Compound  Space group  Theory  Result
orthorhombic ordered Al0.5In0.5Pt  Cmcm  HISS  volume 17.1 Å³ per atom
Zr4NiCu  Cmmm  HSE06  lowest optical phonon at the zone centre (negative if imaginary) -46.81 cm⁻¹